Calculated properties

compound & symmetry & system & theory & remark & E$_{TS}$ for O$_2$ dissociation in RPBE [eV] \\
\hline
In$_5$RhY & P4/mmm & (112) facet & RPBE & on (112), next to In and Y, at a higher saddle than the lowest, with the bond at 1.69 Å & -2.46 \\
Cu3Se2 & P-421m & (001) surface & RPBE & on (001), next to Cu and Se, at a higher saddle than the lowest, with the bond at 1.62 Å & 1.084 \\
ordered RhIn$_{0.75}$Ga$_{0.25}$ & P4/mmm & (104) facet & RPBE & on (104), next to In and Rh, at a higher saddle than the lowest, with the bond at 1.63 Å & -0.70 \\
BPd$_3$ & Pnma & (010) facet & RPBE & on (010), nearest to B and Pd, at a higher saddle than the lowest, with the bond at 1.30 Å & 0.52 \\
GaGePt & F-43m & (111) facet & RPBE & on the Ga side of (111), next to Ga, at a higher saddle than the lowest, with the bond at 1.36 Å & -0.06 \\
BPd$_4$ & C2/c & (001) facet & RPBE & on (001), next to Pd, at a higher saddle than the lowest, with the bond at 1.91 Å & 0.30 \\